At the LDA level, Hf$_{4}$Ru$_{3}$Co in Pmmm (+0.5% biaxial strain in the (001) plane) shows a net magnetic moment μ of 0.00 μB/atom.

At the r2SCAN+rVV10 level, FeAs in I41md shows a net magnetic moment μ of 1.14 μB/atom.

According to rev-vdW-DF2, eriochalcite (H$_{4}$CuO$_{2}$Cl$_{2}$) (at 2.5 GPa) has a net magnetic moment μ of 0.11 μB/atom.

According to rVV10+U, Pr$_{2}$ZnSi in P4/mmm has a net magnetic moment μ of 1.04 μB/atom.